Computed values

Compound & Space group & Case & Method & Remark & Result \\
\hline
RhCo4 & I4/mmm & - & MACE-MPA-0 (machine-learned potential) & - & E_f 0.1 eV atom⁻¹ \\
rhombohedral MgHgO2 & R-3m & - & HSE06 & - & VRH shear modulus G 30.71 GPa; E_VRH 83.77 GPa; elastic constant C11 147.2 GPa; elastic constant C12 46.51 GPa; elastic constant C13 51.55 GPa; elastic constant C33 426.7 GPa \\
cubic Cs2InCrBr6 & Fm-3m & neutral O(i) defect, 30-atom cell, from the pure elements & HSE06 & not the ground state & defect formation energy -1.2 eV \\
monoclinic HgGa2Se2 & C2/m & (010)-oriented surface, 9.3 Å film & HSE06 & doubtful: it includes the strain energy of another functional's geometry & specific surface energy 0.5 J/m2 \\
tetragonal MgNi2P2 & I4/mmm & - & MACE-MPA-0 (machine-learned potential) & - & VRH shear modulus G 30.20 GPa; E_VRH 84.01 GPa; elastic constant C11 208.0 GPa; elastic constant C12 68.67 GPa; elastic constant C13 101.1 GPa; elastic constant C33 197.3 GPa \\
trigonal Nb10Ge7 & P-31m & (11-20)-oriented surface, 7.8 Å film & r2SCAN+rVV10 & - & electron work function 4.1 eV \\
monoclinic YAgS2 & C2 & - & PBEsol & - & isotropic aggregate VS 2.317 km/s; Debye temperature from elastic wave velocities 279.6 K \\
orthorhombic HfPdSb & Pnma & Cd(Sb) defect, 1 in 8 & r2SCAN & - & length of lattice vector a 6.622 Å; cell length b 4.435 Å; c-axis lattice parameter 7.902 Å; doped-site bond distance d_avg, averaged over the 9 nearest neighbours 2.856 Å; per-atom volume change ΔV/V0 0.023 % \\
tetragonal Ta8Ag & I4/mmm & - & PET-OMAD-S (machine-learned potential) & - & K0 182 GPa \\
K2CuIrH6 & P-3m1 & (11-20) surface, 8.4 Å film & HSE06 & - & specific surface energy 0.3 J/m2 \\
RuB & I41md & (100) surface, 8.5 Å film & PBEsol & - & electron work function 4.8 eV \\
tetragonal MgZn2Se3 & I-4m2 & neutral Cu(i) defect, 30-atom cell, from the pure elements & LDA & doubtful: it includes the strain energy of another functional's geometry & defect formation energy 2.3 eV \\